Relaxed structures from a DFT study of the reaction O-Sn(tBu)(NMe2)2* + H2O → O-Sn(tBu)(NMe2)(OH)* + HNMe2 (co-reactant's ligand exchange; following O-H* + Sn(tBu)(NMe2)3 → O-Sn(tBu)(NMe2)2* + HNMe2; the grafted Sn is bonded to one O of the surface) on hydroxylated rutile SnO2(110), with 4.7 terminal OH and 4.7 bridging OH per nm²

They can include metastable forms and reference structures, such as a clean host or a free molecule. Learned potentials proposed many of the starting structures, and made any amorphous part.

A slab (C8H46N2O109Sn49), relaxed in r2SCAN+rVV10 with the first 90 atoms held:
214
Lattice="11.7086 0 0 4.0184 10.9974 0 0 0 32.5" pbc="T T F"
H 0.828 0.143 6.003
H 3.453 1.976 6.006
H 6.062 3.806 6
H 8.692 5.643 6.003
H 11.317 7.475 6.007
H 13.927 9.304 6.001
O 2.922 1.295 6.444
O 5.537 3.125 6.444
O 8.164 4.962 6.444
O 10.786 6.794 6.445
O 13.402 8.622 6.445
O 4.319 10.459 6.444
H 6.565 1.755 6.693
H 9.187 3.588 6.692
H 11.807 5.422 6.694
H 2.718 7.256 6.695
H 5.341 9.089 6.694
H 7.963 10.921 6.693
O 7.095 1.01 7.107
O 9.716 2.843 7.107
O 12.337 4.676 7.109
O 3.249 6.51 7.108
O 5.871 8.343 7.108
O 8.492 10.176 7.108
O 9.669 0.12 8.24
O 12.29 1.953 8.241
O 3.202 3.786 8.242
O 5.824 5.618 8.24
O 8.445 7.452 8.241
O 11.066 9.284 8.242
Sn 2.659 1.777 8.392
Sn 5.279 3.61 8.392
Sn 7.901 5.443 8.391
Sn 10.522 7.275 8.392
Sn 13.143 9.109 8.392
Sn 4.056 10.942 8.392
Sn 8.5 1.793 8.464
Sn 11.122 3.626 8.466
Sn 2.034 5.459 8.466
Sn 4.655 7.292 8.465
Sn 7.277 9.125 8.466
Sn 9.898 10.958 8.466
O 4.719 1.633 8.638
O 7.339 3.466 8.635
O 9.961 5.299 8.638
O 12.582 7.132 8.638
O 3.494 8.965 8.635
O 6.116 10.798 8.637
O 7.262 0.776 9.745
O 9.883 2.609 9.745
O 12.504 4.442 9.746
O 3.417 6.274 9.746
O 6.038 8.107 9.745
O 8.659 9.94 9.746
O 11.658 0.071 10.449
O 5.192 3.738 10.449
O 7.813 5.57 10.449
O 2.571 1.904 10.45
O 10.434 7.403 10.45
O 13.056 9.236 10.45
Sn 1.314 0.911 11.747
O 5.114 1.058 11.712
Sn 3.936 2.744 11.747
O 7.735 2.891 11.712
Sn 6.556 4.577 11.747
O 10.356 4.724 11.713
Sn 9.178 6.41 11.747
O 12.977 6.557 11.713
Sn 11.799 8.243 11.747
O 3.89 8.39 11.713
Sn 14.42 10.076 11.748
O 6.511 10.223 11.714
Sn 7.173 0.904 11.802
Sn 9.794 2.737 11.802
Sn 12.415 4.57 11.802
Sn 3.328 6.403 11.802
Sn 5.949 8.236 11.802
Sn 8.57 10.069 11.802
O 9.226 0.759 11.857
O 11.847 2.592 11.857
O 2.76 4.425 11.858
O 5.381 6.258 11.858
O 8.002 8.091 11.858
O 10.623 9.924 11.857
O 2.657 1.782 13.054
O 5.278 3.615 13.054
O 7.899 5.448 13.054
O 10.52 7.28 13.054
O 13.141 9.114 13.054
O 4.054 10.947 13.054
O 7.119 0.974 13.848
O 9.74 2.811 13.846
O 12.363 4.646 13.845
O 3.283 6.483 13.85
O 5.902 8.31 13.858
O 8.516 10.135 13.856
O 9.645 0.166 15.041
O 12.26 1.999 15.037
O 3.174 3.834 15.043
O 5.798 5.666 15.043
O 8.413 7.494 15.048
O 11.04 9.329 15.05
Sn 11.697 0.021 15.101
Sn 8.465 1.844 15.15
Sn 2.605 1.854 15.099
Sn 5.228 3.688 15.097
Sn 11.085 3.678 15.147
Sn 7.848 5.518 15.098
Sn 13.711 5.517 15.146
Sn 10.467 7.353 15.09
Sn 13.094 9.187 15.094
Sn 5.838 0.011 15.162
O 4.665 1.702 15.191
O 7.287 3.531 15.194
O 9.907 5.364 15.194
O 12.528 7.2 15.194
Sn 4.63 7.351 15.167
O 3.443 9.032 15.2
Sn 7.237 9.175 15.181
O 6.063 10.865 15.194
O 7.223 0.843 16.448
O 12.451 4.518 16.441
O 9.833 2.682 16.452
O 3.368 6.353 16.453
O 5.977 8.184 16.494
O 8.611 10.005 16.467
O 2.502 1.986 17.149
O 10.37 7.477 17.142
O 11.61 0.149 17.16
O 5.136 3.837 17.152
O 7.753 5.649 17.159
O 13.015 9.316 17.151
O 5.069 1.135 18.189
O 12.925 6.625 18.247
O 7.687 2.959 18.266
O 10.308 4.786 18.275
O 3.828 8.441 18.324
O 6.463 10.29 18.258
Sn 3.903 2.791 18.416
Sn 6.519 4.629 18.44
Sn 9.141 6.461 18.423
Sn 11.755 8.298 18.398
Sn 14.39 10.133 18.432
Sn 1.285 0.962 18.451
Sn 7.114 0.981 18.5
Sn 9.744 2.808 18.508
Sn 12.368 4.64 18.486
Sn 3.282 6.464 18.502
Sn 8.513 10.161 18.535
O 2.731 4.465 18.639
Sn 5.895 8.322 18.59
O 9.194 0.801 18.679
O 11.819 2.637 18.677
O 5.351 6.305 18.711
O 7.978 8.138 18.706
O 10.595 9.964 18.651
O 2.709 1.744 19.778
O 5.306 3.571 19.787
O 7.942 5.405 19.793
O 10.573 7.224 19.765
O 13.143 9.077 19.79
O 4.084 10.887 19.802
H 3.284 0.989 20.17
H 5.841 2.815 20.187
H 8.475 4.651 20.196
H 11.106 6.481 20.174
H 13.622 8.288 20.151
H 4.655 10.105 20.171
O 6.799 1.437 20.447
O 12.15 5.134 20.45
O 8.339 10.8 20.433
O 9.475 3.287 20.463
O 2.872 6.792 20.478
O 5.555 8.869 20.489
H 6.131 0.807 20.775
H 13.909 6.142 20.754
H 8.93 2.612 20.892
H 11.657 4.445 20.916
H 8.262 7.595 21.188
H 8.045 10.153 21.18
H 5.296 5.711 21.647
H 3.158 7.949 21.593
H 9.655 8.552 21.687
H 14.708 9.49 21.838
C 8.702 8.132 22.028
H 0.975 1.304 22.146
H 2.613 0.64 22.203
H 6.98 5.868 22.163
O 3.292 8.674 22.259
C 5.956 5.74 22.517
Sn 5.742 8.761 22.488
N 7.813 9.198 22.47
C 1.71 0.798 22.791
H 8.934 7.405 22.822
H 5.895 4.759 23.007
H 3.424 6.382 23.211
H 9.324 10.384 23.323
N 5.232 10.546 23.322
C 5.541 6.822 23.511
H 10.919 0.211 23.614
H 1.961 1.493 23.607
C 8.395 9.879 23.62
C 4.135 6.534 24.022
H 7.709 10.624 24.02
C 4.065 10.73 24.152
H 7.537 7.075 24.376
H 8.652 9.182 24.432
H 3.703 9.781 24.545
H 4.171 5.607 24.608
C 6.51 6.882 24.69
H 3.746 7.322 24.67
H 0.288 0.385 25.004
H 6.502 5.916 25.21
H 6.227 7.648 25.416

A slab (C8H46N2O109Sn49), relaxed in r2SCAN+rVV10 with the first 90 atoms held:
214
Lattice="11.7086 0 0 4.0184 10.9974 0 0 0 32.5" pbc="T T F"
H 0.828 0.143 6.003
H 3.453 1.976 6.006
H 6.062 3.806 6
H 8.692 5.643 6.003
H 11.317 7.475 6.007
H 13.927 9.304 6.001
O 2.922 1.295 6.444
O 5.537 3.125 6.444
O 8.164 4.962 6.444
O 10.786 6.794 6.445
O 13.402 8.622 6.445
O 4.319 10.459 6.444
H 6.565 1.755 6.693
H 9.187 3.588 6.692
H 11.807 5.422 6.694
H 2.718 7.256 6.695
H 5.341 9.089 6.694
H 7.963 10.921 6.693
O 7.095 1.01 7.107
O 9.716 2.843 7.107
O 12.337 4.676 7.109
O 3.249 6.51 7.108
O 5.871 8.343 7.108
O 8.492 10.176 7.108
O 9.669 0.12 8.24
O 12.29 1.953 8.241
O 3.202 3.786 8.242
O 5.824 5.618 8.24
O 8.445 7.452 8.241
O 11.066 9.284 8.242
Sn 2.659 1.777 8.392
Sn 5.279 3.61 8.392
Sn 7.901 5.443 8.391
Sn 10.522 7.275 8.392
Sn 13.143 9.109 8.392
Sn 4.056 10.942 8.392
Sn 8.5 1.793 8.464
Sn 11.122 3.626 8.466
Sn 2.034 5.459 8.466
Sn 4.655 7.292 8.465
Sn 7.277 9.125 8.466
Sn 9.898 10.958 8.466
O 4.719 1.633 8.638
O 7.339 3.466 8.635
O 9.961 5.299 8.638
O 12.582 7.132 8.638
O 3.494 8.965 8.635
O 6.116 10.798 8.637
O 7.262 0.776 9.745
O 9.883 2.609 9.745
O 12.504 4.442 9.746
O 3.417 6.274 9.746
O 6.038 8.107 9.745
O 8.659 9.94 9.746
O 11.658 0.071 10.449
O 5.192 3.738 10.449
O 7.813 5.57 10.449
O 2.571 1.904 10.45
O 10.434 7.403 10.45
O 13.056 9.236 10.45
Sn 1.314 0.911 11.747
O 5.114 1.058 11.712
Sn 3.936 2.744 11.747
O 7.735 2.891 11.712
Sn 6.556 4.577 11.747
O 10.356 4.724 11.713
Sn 9.178 6.41 11.747
O 12.977 6.557 11.713
Sn 11.799 8.243 11.747
O 3.89 8.39 11.713
Sn 14.42 10.076 11.748
O 6.511 10.223 11.714
Sn 7.173 0.904 11.802
Sn 9.794 2.737 11.802
Sn 12.415 4.57 11.802
Sn 3.328 6.403 11.802
Sn 5.949 8.236 11.802
Sn 8.57 10.069 11.802
O 9.226 0.759 11.857
O 11.847 2.592 11.857
O 2.76 4.425 11.858
O 5.381 6.258 11.858
O 8.002 8.091 11.858
O 10.623 9.924 11.857
O 2.657 1.782 13.054
O 5.278 3.615 13.054
O 7.899 5.448 13.054
O 10.52 7.28 13.054
O 13.141 9.114 13.054
O 4.054 10.947 13.054
O 7.118 0.976 13.849
O 9.74 2.81 13.845
O 12.364 4.646 13.845
O 3.281 6.478 13.849
O 5.902 8.31 13.855
O 8.517 10.139 13.854
O 9.64 0.166 15.039
O 12.262 1.998 15.036
O 3.175 3.831 15.041
O 5.797 5.664 15.044
O 8.417 7.497 15.046
O 11.038 9.329 15.042
Sn 11.694 0.02 15.097
Sn 2.606 1.853 15.097
Sn 5.228 3.687 15.098
Sn 11.086 3.679 15.146
Sn 7.849 5.52 15.098
Sn 10.47 7.353 15.097
Sn 13.091 9.185 15.098
Sn 5.839 0.01 15.161
O 4.665 1.7 15.195
Sn 8.463 1.845 15.153
O 7.287 3.533 15.19
O 9.908 5.366 15.194
Sn 13.711 5.514 15.151
O 12.529 7.198 15.191
Sn 4.624 7.348 15.163
O 3.441 9.031 15.191
Sn 7.242 9.179 15.174
O 6.063 10.865 15.191
O 9.834 2.685 16.447
O 12.454 4.511 16.443
O 7.211 0.846 16.451
O 3.367 6.345 16.453
O 5.988 8.18 16.472
O 8.612 10.013 16.473
O 11.606 0.147 17.147
O 2.512 1.983 17.151
O 5.137 3.819 17.153
O 7.756 5.657 17.157
O 10.374 7.489 17.154
O 12.998 9.317 17.153
O 7.683 2.962 18.239
O 12.916 6.618 18.241
O 5.069 1.128 18.265
O 10.307 4.79 18.267
O 3.83 8.447 18.251
O 6.47 10.294 18.255
Sn 1.275 0.959 18.43
Sn 3.9 2.793 18.422
Sn 6.521 4.629 18.432
Sn 9.144 6.463 18.427
Sn 11.765 8.297 18.429
Sn 14.386 10.125 18.43
Sn 7.126 0.98 18.504
Sn 9.741 2.811 18.502
Sn 12.367 4.64 18.492
Sn 3.273 6.481 18.512
Sn 5.89 8.314 18.542
Sn 8.514 10.152 18.549
O 9.203 0.803 18.645
O 11.817 2.638 18.666
O 2.732 4.466 18.656
O 5.349 6.298 18.682
O 7.977 8.137 18.709
O 10.595 9.969 18.687
O 2.679 1.75 19.788
O 5.302 3.576 19.79
O 7.939 5.403 19.793
O 10.562 7.231 19.788
O 13.168 9.073 19.792
O 4.082 10.897 19.774
H 3.208 0.978 20.173
H 5.84 2.849 20.224
H 8.476 4.644 20.188
H 11.095 6.482 20.19
H 13.693 8.314 20.196
H 4.625 10.118 20.161
O 6.962 1.523 20.443
O 5.521 8.823 20.426
O 9.457 3.286 20.453
O 12.129 5.128 20.453
O 2.895 6.893 20.462
O 8.283 10.735 20.48
H 8.868 2.624 20.848
H 13.949 6.241 20.765
H 11.618 4.443 20.907
H 6.477 0.874 20.968
H 7.945 10.083 21.172
H 8.197 7.527 21.286
H 4.853 5.593 21.485
H 4.461 1.106 21.786
H 9.542 8.467 21.928
H 0.644 1.041 21.995
H 3.999 2.537 22.038
H 6.534 5.57 22.03
C 8.565 8.039 22.177
H 14.431 10.636 22.24
O 4.541 1.839 22.419
C 5.494 5.547 22.365
Sn 5.638 8.586 22.394
N 7.641 9.099 22.575
H 2.207 0.537 22.659
C 1.132 0.547 22.847
H 5.332 4.577 22.855
H 3.035 6.704 22.934
H 8.726 7.288 22.965
N 4.634 10.205 23.069
C 14.892 10.195 23.137
H 14.508 9.18 23.244
C 5.174 6.666 23.347
H 9.062 10.218 23.646
H 0.962 1.173 23.735
C 3.715 6.603 23.781
C 8.095 9.728 23.813
H 14.546 10.777 24.002
H 7.393 10.493 24.145
H 3.532 5.625 24.245
H 7.142 6.621 24.307
H 3.474 7.367 24.522
C 6.084 6.597 24.573
H 8.228 9.001 24.627
H 5.899 5.65 25.094
H 5.887 7.407 25.28

A slab (C8H46N2O109Sn49), relaxed in r2SCAN+rVV10 with the first 90 atoms held:
214
Lattice="11.7086 0 0 4.0184 10.9974 0 0 0 32.5" pbc="T T F"
H 0.828 0.143 6.003
H 3.453 1.976 6.006
H 6.062 3.806 6
H 8.692 5.643 6.003
H 11.317 7.475 6.007
H 13.927 9.304 6.001
O 2.922 1.295 6.444
O 5.537 3.125 6.444
O 8.164 4.962 6.444
O 10.786 6.794 6.445
O 13.402 8.622 6.445
O 4.319 10.459 6.444
H 6.565 1.755 6.693
H 9.187 3.588 6.692
H 11.807 5.422 6.694
H 2.718 7.256 6.695
H 5.341 9.089 6.694
H 7.963 10.921 6.693
O 7.095 1.01 7.107
O 9.716 2.843 7.107
O 12.337 4.676 7.109
O 3.249 6.51 7.108
O 5.871 8.343 7.108
O 8.492 10.176 7.108
O 9.669 0.12 8.24
O 12.29 1.953 8.241
O 3.202 3.786 8.242
O 5.824 5.618 8.24
O 8.445 7.452 8.241
O 11.066 9.284 8.242
Sn 2.659 1.777 8.392
Sn 5.279 3.61 8.392
Sn 7.901 5.443 8.391
Sn 10.522 7.275 8.392
Sn 13.143 9.109 8.392
Sn 4.056 10.942 8.392
Sn 8.5 1.793 8.464
Sn 11.122 3.626 8.466
Sn 2.034 5.459 8.466
Sn 4.655 7.292 8.465
Sn 7.277 9.125 8.466
Sn 9.898 10.958 8.466
O 4.719 1.633 8.638
O 7.339 3.466 8.635
O 9.961 5.299 8.638
O 12.582 7.132 8.638
O 3.494 8.965 8.635
O 6.116 10.798 8.637
O 7.262 0.776 9.745
O 9.883 2.609 9.745
O 12.504 4.442 9.746
O 3.417 6.274 9.746
O 6.038 8.107 9.745
O 8.659 9.94 9.746
O 11.658 0.071 10.449
O 5.192 3.738 10.449
O 7.813 5.57 10.449
O 2.571 1.904 10.45
O 10.434 7.403 10.45
O 13.056 9.236 10.45
Sn 1.314 0.911 11.747
O 5.114 1.058 11.712
Sn 3.936 2.744 11.747
O 7.735 2.891 11.712
Sn 6.556 4.577 11.747
O 10.356 4.724 11.713
Sn 9.178 6.41 11.747
O 12.977 6.557 11.713
Sn 11.799 8.243 11.747
O 3.89 8.39 11.713
Sn 14.42 10.076 11.748
O 6.511 10.223 11.714
Sn 7.173 0.904 11.802
Sn 9.794 2.737 11.802
Sn 12.415 4.57 11.802
Sn 3.328 6.403 11.802
Sn 5.949 8.236 11.802
Sn 8.57 10.069 11.802
O 9.226 0.759 11.857
O 11.847 2.592 11.857
O 2.76 4.425 11.858
O 5.381 6.258 11.858
O 8.002 8.091 11.858
O 10.623 9.924 11.857
O 2.657 1.782 13.054
O 5.278 3.615 13.054
O 7.899 5.448 13.054
O 10.52 7.28 13.054
O 13.141 9.114 13.054
O 4.054 10.947 13.054
O 7.118 0.975 13.849
O 9.74 2.812 13.846
O 12.364 4.646 13.846
O 3.28 6.479 13.849
O 5.9 8.31 13.854
O 8.518 10.139 13.853
O 9.642 0.166 15.038
O 12.261 1.999 15.035
O 3.175 3.833 15.041
O 5.797 5.665 15.043
O 8.416 7.495 15.045
O 11.039 9.33 15.044
Sn 11.695 0.021 15.098
Sn 2.605 1.854 15.097
Sn 5.227 3.687 15.098
Sn 11.086 3.679 15.148
Sn 7.848 5.519 15.098
Sn 10.469 7.353 15.096
Sn 13.092 9.186 15.097
Sn 5.839 0.011 15.163
O 4.665 1.701 15.19
Sn 8.464 1.845 15.15
O 7.287 3.533 15.193
O 9.907 5.365 15.195
Sn 13.71 5.515 15.152
O 12.529 7.199 15.191
Sn 4.624 7.348 15.163
O 3.442 9.032 15.193
Sn 7.241 9.178 15.17
O 6.063 10.865 15.193
O 12.452 4.513 16.444
O 7.218 0.847 16.451
O 9.832 2.683 16.451
O 3.367 6.349 16.455
O 5.988 8.178 16.471
O 8.612 10.005 16.466
O 2.507 1.99 17.149
O 11.603 0.154 17.152
O 5.137 3.826 17.152
O 7.755 5.653 17.159
O 10.375 7.485 17.151
O 13.002 9.319 17.152
O 5.062 1.129 18.213
O 12.917 6.619 18.239
O 7.685 2.96 18.268
O 10.306 4.787 18.271
O 3.834 8.452 18.261
O 6.468 10.29 18.252
Sn 1.283 0.961 18.434
Sn 3.9 2.795 18.424
Sn 6.518 4.63 18.435
Sn 9.145 6.463 18.424
Sn 11.765 8.297 18.425
Sn 14.384 10.129 18.432
Sn 7.115 0.981 18.504
Sn 9.744 2.809 18.506
Sn 12.368 4.641 18.493
Sn 3.272 6.483 18.513
Sn 5.892 8.314 18.543
Sn 8.514 10.155 18.538
O 9.192 0.805 18.674
O 11.819 2.637 18.672
O 2.733 4.471 18.654
O 5.349 6.302 18.69
O 7.975 8.136 18.709
O 10.594 9.964 18.665
O 2.693 1.746 19.785
O 5.31 3.566 19.785
O 7.938 5.409 19.796
O 10.564 7.228 19.782
O 13.169 9.073 19.791
O 4.085 10.897 19.777
H 3.254 1 20.19
H 5.847 2.81 20.184
H 8.471 4.655 20.195
H 11.098 6.479 20.184
H 13.693 8.312 20.193
H 4.631 10.116 20.155
O 5.532 8.836 20.435
O 6.806 1.444 20.452
O 9.48 3.289 20.462
O 12.125 5.134 20.452
O 2.896 6.905 20.463
O 8.333 10.78 20.453
H 6.154 0.807 20.794
H 13.963 6.246 20.779
H 8.942 2.61 20.894
H 11.612 4.448 20.903
H 8.022 10.151 21.17
H 8.286 7.58 21.254
H 4.796 5.66 21.456
H 0.801 0.966 21.866
H 6.493 5.537 21.945
H 9.622 8.537 21.888
C 8.656 8.087 22.146
H 14.6 10.537 22.1
C 5.463 5.559 22.311
Sn 5.726 8.582 22.389
H 2.34 0.522 22.617
N 7.718 9.125 22.568
C 1.261 0.56 22.774
H 5.259 4.589 22.783
H 8.84 7.332 22.924
H 3.086 6.802 23.02
N 4.749 10.241 23.122
C 14.996 10.242 23.081
C 5.24 6.662 23.335
H 14.6 9.258 23.331
H 1.066 1.269 23.59
H 9.119 10.254 23.648
C 3.8 6.667 23.834
C 8.167 9.735 23.817
H 14.605 10.955 23.82
H 7.245 6.501 24.191
H 7.442 10.458 24.189
H 3.594 5.694 24.3
C 6.203 6.53 24.513
H 3.639 7.434 24.595
H 8.327 8.993 24.612
H 5.028 9.927 24.883
H 5.994 5.58 25.022
H 6.077 7.333 25.242
O 5.223 9.567 25.785
H 4.788 10.155 26.405

A slab (C8H46N2O109Sn49), relaxed in r2SCAN+rVV10 with the first 90 atoms held:
214
Lattice="11.7086 0 0 4.0184 10.9974 0 0 0 32.5" pbc="T T F"
H 0.828 0.143 6.003
H 3.453 1.976 6.006
H 6.062 3.806 6
H 8.692 5.643 6.003
H 11.317 7.475 6.007
H 13.927 9.304 6.001
O 2.922 1.295 6.444
O 5.537 3.125 6.444
O 8.164 4.962 6.444
O 10.786 6.794 6.445
O 13.402 8.622 6.445
O 4.319 10.459 6.444
H 6.565 1.755 6.693
H 9.187 3.588 6.692
H 11.807 5.422 6.694
H 2.718 7.256 6.695
H 5.341 9.089 6.694
H 7.963 10.921 6.693
O 7.095 1.01 7.107
O 9.716 2.843 7.107
O 12.337 4.676 7.109
O 3.249 6.51 7.108
O 5.871 8.343 7.108
O 8.492 10.176 7.108
O 9.669 0.12 8.24
O 12.29 1.953 8.241
O 3.202 3.786 8.242
O 5.824 5.618 8.24
O 8.445 7.452 8.241
O 11.066 9.284 8.242
Sn 2.659 1.777 8.392
Sn 5.279 3.61 8.392
Sn 7.901 5.443 8.391
Sn 10.522 7.275 8.392
Sn 13.143 9.109 8.392
Sn 4.056 10.942 8.392
Sn 8.5 1.793 8.464
Sn 11.122 3.626 8.466
Sn 2.034 5.459 8.466
Sn 4.655 7.292 8.465
Sn 7.277 9.125 8.466
Sn 9.898 10.958 8.466
O 4.719 1.633 8.638
O 7.339 3.466 8.635
O 9.961 5.299 8.638
O 12.582 7.132 8.638
O 3.494 8.965 8.635
O 6.116 10.798 8.637
O 7.262 0.776 9.745
O 9.883 2.609 9.745
O 12.504 4.442 9.746
O 3.417 6.274 9.746
O 6.038 8.107 9.745
O 8.659 9.94 9.746
O 11.658 0.071 10.449
O 5.192 3.738 10.449
O 7.813 5.57 10.449
O 2.571 1.904 10.45
O 10.434 7.403 10.45
O 13.056 9.236 10.45
Sn 1.314 0.911 11.747
O 5.114 1.058 11.712
Sn 3.936 2.744 11.747
O 7.735 2.891 11.712
Sn 6.556 4.577 11.747
O 10.356 4.724 11.713
Sn 9.178 6.41 11.747
O 12.977 6.557 11.713
Sn 11.799 8.243 11.747
O 3.89 8.39 11.713
Sn 14.42 10.076 11.748
O 6.511 10.223 11.714
Sn 7.173 0.904 11.802
Sn 9.794 2.737 11.802
Sn 12.415 4.57 11.802
Sn 3.328 6.403 11.802
Sn 5.949 8.236 11.802
Sn 8.57 10.069 11.802
O 9.226 0.759 11.857
O 11.847 2.592 11.857
O 2.76 4.425 11.858
O 5.381 6.258 11.858
O 8.002 8.091 11.858
O 10.623 9.924 11.857
O 2.657 1.782 13.054
O 5.278 3.615 13.054
O 7.899 5.448 13.054
O 10.52 7.28 13.054
O 13.141 9.114 13.054
O 4.054 10.947 13.054
O 7.12 0.973 13.847
O 9.743 2.809 13.843
O 12.372 4.643 13.846
O 3.285 6.475 13.853
O 5.9 8.302 13.856
O 8.517 10.135 13.852
O 9.643 0.164 15.047
O 12.261 1.998 15.044
O 11.039 9.328 15.047
Sn 11.696 0.018 15.099
Sn 2.607 1.849 15.096
Sn 8.466 1.844 15.148
Sn 5.23 3.685 15.096
Sn 11.088 3.681 15.142
O 3.175 3.83 15.051
Sn 7.851 5.518 15.096
O 5.799 5.664 15.05
Sn 10.472 7.352 15.098
O 8.418 7.496 15.054
Sn 13.093 9.181 15.098
Sn 5.839 0.009 15.16
O 4.666 1.698 15.184
O 7.289 3.532 15.187
O 9.91 5.366 15.186
Sn 13.716 5.515 15.158
O 12.531 7.196 15.187
Sn 4.624 7.345 15.173
O 3.444 9.03 15.193
Sn 7.237 9.174 15.167
O 6.061 10.861 15.186
O 7.216 0.848 16.444
O 9.832 2.695 16.441
O 12.443 4.531 16.445
O 3.361 6.361 16.47
O 5.978 8.191 16.483
O 8.597 10.01 16.462
O 2.515 1.956 17.147
O 5.145 3.816 17.146
O 13.016 9.289 17.15
O 11.617 0.129 17.157
O 7.772 5.646 17.153
O 10.397 7.472 17.159
O 5.068 1.127 18.215
O 7.685 2.957 18.265
O 10.315 4.788 18.276
O 12.943 6.626 18.324
O 3.829 8.436 18.35
O 6.459 10.276 18.296
Sn 1.282 0.955 18.439
Sn 3.904 2.784 18.413
Sn 6.528 4.623 18.422
Sn 9.153 6.463 18.422
Sn 11.774 8.299 18.447
Sn 14.377 10.128 18.428
Sn 7.126 0.968 18.497
Sn 9.745 2.815 18.495
Sn 12.374 4.635 18.493
Sn 3.292 6.457 18.543
Sn 8.514 10.153 18.529
O 9.204 0.828 18.625
O 2.726 4.438 18.591
Sn 5.897 8.301 18.562
O 10.577 9.959 18.628
O 11.82 2.629 18.661
O 5.376 6.295 18.662
O 7.983 8.133 18.718
O 13.069 9.242 19.744
O 2.696 1.739 19.788
O 5.31 3.568 19.78
O 7.947 5.408 19.789
O 10.569 7.22 19.794
O 4.069 10.903 19.792
H 3.262 0.995 20.187
H 5.846 2.813 20.176
H 8.478 4.653 20.187
H 11.104 6.474 20.194
H 4.584 10.138 20.191
O 6.823 1.429 20.447
O 8.35 10.769 20.449
O 9.477 3.282 20.459
O 12.139 5.079 20.462
O 3.121 6.486 20.549
O 5.555 8.755 20.487
H 13.423 9.005 20.693
H 6.167 0.793 20.782
H 2.376 5.9 20.763
H 8.923 2.604 20.873
H 11.609 4.39 20.887
H 8.061 10.11 21.144
H 8.596 7.495 21.412
H 14.502 7.801 21.489
H 5.772 5.237 21.623
H 1.619 0.291 21.828
O 14.101 8.604 21.925
H 9.807 8.63 21.998
H 14.85 9.18 22.216
C 8.878 8.113 22.265
H 7.333 5.568 22.393
Sn 5.881 8.388 22.387
H 11.825 0.871 22.541
C 6.277 5.369 22.58
N 7.829 9.083 22.556
C 1.012 0.269 22.733
H 3.632 5.922 22.712
H 6.208 4.417 23.123
H 9.101 7.451 23.117
N 4.665 9.899 23.094
C 5.612 6.457 23.414
H 1.583 0.766 23.531
H 9.078 10.459 23.528
C 4.152 6.098 23.652
C 8.168 9.879 23.727
H 7.369 10.584 23.96
H 4.122 5.168 24.235
H 3.605 6.855 24.214
C 4.142 9.849 24.452
H 14.968 10.494 24.537
H 7.401 6.898 24.6
H 8.36 9.266 24.621
C 6.346 6.652 24.741
H 3.83 8.837 24.712
H 4.871 10.192 25.203
H 6.302 5.714 25.31
H 5.891 7.43 25.36
